Crystal  Functional  Remark  Single-path hopping rate in the most favorable direction at 25 °C [s⁻¹]  Single-path hopping rate in the most favorable direction at 100 °C [s⁻¹]  Single-path hopping rate in the most favorable direction at 250 °C [s⁻¹]  Single-path hopping rate in the most favorable direction at 400 °C [s⁻¹]
individual molybdenum atom adsorbed on the (111) surface of rhodium under an equibiaxial compressive strain of 3%  transition-state theory on PBEsol  not checked against measurements  3.1e+06  5.1e+07  1.2e+09  7.3e+09
single Cu adatom on Mo(110)-(2×1)-O with 0.5 ML of O in threefold hollow sites  transition-state theory on rev-vdW-DF2 with r²SCAN+rVV10's prefactor  the same calculation in r2SCAN+rVV10 missed its lab check on barriers  1.5e+07  1.6e+08  2.4e+09  1.1e+10
single Mo adatom on Cu(100) with Pt in a quarter of its top layer  transition-state theory on r²SCAN+rVV10  not checked against measurements; functionals disagree on its spin; the added element's arrangement is assumed  5000  290000  2.9e+07  3.8e+08
a single Au adatom on one layer of pseudomorphic Au on Ru(0001)  transition-state theory on RPBE with r²SCAN+rVV10's prefactor  not checked against measurements; the added element's arrangement is assumed; only a scale, as the barrier is under 3 kT  7.6e+10  1.3e+11  2.4e+11  3.3e+11
single Ru adatom on Ta(110) with Sn in a quarter of its top layer  transition-state theory on RPBE with r²SCAN+rVV10's prefactor  not checked against measurements; probably depends on the cell's size; the added element's arrangement is assumed  8.1e-12  4.2e-07  0.10  96
single W adatom on a bilayer of Mo adopting the in-plane lattice of W(110)  transition-state theory on RPBE with r²SCAN+rVV10's prefactor  not checked against measurements; the added element's arrangement is assumed  1.6  420  230000  7.8e+06
single Ir adatom on Ir(111) with 25% of the surface-layer atoms replaced by Sn  transition-state theory on PBEsol with r²SCAN+rVV10's prefactor  not checked against measurements; the added element's arrangement is assumed  27  3600  950000  2.1e+07